DFT results

We ran r²SCAN on V at the Σ5 (210)[001] symmetric tilt grain boundary in bcc Mo (substituting on the most open Mo site, one solute atom per 0.89 nm²) (remark: this method missed its lab check) and found that its E$_{seg}$ relative to a substitutional site in bulk Mo (negative if bound) is 0.38 eV.
When interfacial Bi at coincident Mo(001)/TiN(001) (0.79 nm² of interface per solute atom, surface cell ratio 8:9, relative rotation 45°, residual TiN strain -0.7% / -0.7%) is calculated with RPBE (remark: not checked against measurements; an idealized interface, with no sites tried inside the TiN), the min E$_{seg}$ vs. substitutional solute in bulk Mo (E$_{seg}$ < 0: segregation favored) is -1.99 eV.
When Sc at the Mo(110)/α-Al$_{2}$O$_{3}$(0001) coincidence interface with Al-terminated α-Al$_{2}$O$_{3}$ (0.77 nm² of interface per solute atom, surface cell ratio 11:4, relative rotation 7.1°, residual Al$_{2}$O$_{3}$ strain 2.4% / -3.9%) is calculated with r²SCAN (remark: not checked against measurements; an idealized interface, with no sites tried inside the Al2O3; the cell's two interfaces act on each other across the thin layer), the min E$_{seg}$ vs. substitutional solute in bulk Mo (E$_{seg}$ < 0: segregation favored) is -2.74 eV.